Calculated properties

Task: estimate the GAM result for Si_C (5-fold site) in Al2C5Hf2Ti2 (R-3m, #166) (1 out of 15) (remark: doubtful: the cells may differ in a second way, such as a distortion that only some of them made, so their differences needn't come from the stated change).
Answer: electronic DOS in a window of about ±0.4 eV centered on the Fermi energy 0.287 states/eV per atom

Q: What does SCAN+rVV10 give for S5Sc6 (C2/m, #12)?
A: The electronic DOS in a window of about ±0.4 eV centered on the Fermi energy is 0.493 states/eV per atom.

Task: estimate the PBEsol result for neutral V_Al (12-fold site) in Al3Co3NbTa (P4mm, #99) (32-atom host supercell).
Answer: electronic DOS in a window of about ±0.4 eV centered on the Fermi energy 0.795 states/eV per atom, net spin magnetization integrated over the cell 0.000 μB and maximum site-projected spin moment 0.000 μB

Task: estimate the r2SCAN+D3(BJ)-ATM result for Ta2WVS8 (Pmm2).
Answer: electronic DOS in a window of about ±0.4 eV centered on the Fermi energy 0.289 states/eV per atom, spin polarisation in the vicinity of the Fermi level -15.07 % and maximum site-projected spin moment 1.320 μB

Task: estimate the PBEsol result for neutral Vac_S (site 6 of 10) in S5V3 (P1, #1) (32-atom host supercell).
Answer: electronic DOS in a window of about ±0.4 eV centered on the Fermi energy 0.441 states/eV per atom, spin polarisation in the vicinity of the Fermi level 14.28 %, net spin magnetization integrated over the cell 0.574 μB and maximum site-projected spin moment 0.682 μB

Q: What does HISS give for Au13Cu3 (Amm2, #38)?
A: The electronic DOS in a window of about ±0.4 eV centered on the Fermi energy is 0.227 states/eV per atom.

Q: What does PBEsol give for Ir2Zr (I41/amd, #141)?
A: The electronic DOS in a window of about ±0.4 eV centered on the Fermi energy is 0.609 states/eV per atom.

Task: estimate the SOGGA result for C5Hf6N3Ta2 (Pm, #6).
Answer: electronic DOS in a window of about ±0.4 eV centered on the Fermi energy 0.270 states/eV per atom

Task: estimate the WC result for La4NiPt3 (Pmm2, #25).
Answer: electronic DOS in a window of about ±0.4 eV centered on the Fermi energy 0.757 states/eV per atom

Q: What does MS-PBEl give for neutral V_S (site 2 of 4) in Pt2S2SeTe (Cm, #8) (36-atom host supercell)?
A: The electronic DOS in a window of about ±0.4 eV centered on the Fermi energy is 0.246 states/eV per atom.

Task: estimate the rVV10 result for TaMo3Se6Te2 (P-6m2) (remark: doubtful: the cell's symmetry or starting geometry may have kept it from a lower structure).
Answer: electronic DOS in a window of about ±0.4 eV centered on the Fermi energy 0.282 states/eV per atom

Q: What does HSE06 give for Ag2GaLa3NiSn2 (Amm2, #38)?
A: The electronic DOS in a window of about ±0.4 eV centered on the Fermi energy is 0.471 states/eV per atom and the excess enthalpy over a mechanical mixture of P-62m La3Ag2NiSn3 and P-62m La3Ag2NiGa3 is -4.926 meV per atom.

Task: estimate the PBEsol result for neutral V_Cu in quadruple perovskite CaCu3Mn4O12 (Im-3, #204) (40-atom host supercell) (remark: doubtful: the moment doesn't fit the electron count, so bands are partly filled on this k-mesh).
Answer: electronic DOS in a window of about ±0.4 eV centered on the Fermi energy 0.411 states/eV per atom, spin polarisation in the vicinity of the Fermi level 31.88 %, net spin magnetization integrated over the cell 19.71 μB and maximum site-projected spin moment 2.239 μB

Task: estimate the optPBE-vdW result for FeCo2Pt3Ni2 (P4mm).
Answer: electronic DOS in a window of about ±0.4 eV centered on the Fermi energy 1.280 states/eV per atom, spin polarisation in the vicinity of the Fermi level -45.13 % and maximum site-projected spin moment 2.729 μB

Task: estimate the r2SCAN+rVV10 result for Fe_Ni (next to 7 Al, 1 Cu and 6 Ni) in Al5CuNi6 (C2/m, #12) (1 out of 12).
Answer: electronic DOS in a window of about ±0.4 eV centered on the Fermi energy 0.517 states/eV per atom

Q: What does BLYP give for ZrNbIr10 (C2/m)?
A: The electronic DOS in a window of about ±0.4 eV centered on the Fermi energy is 0.866 states/eV per atom.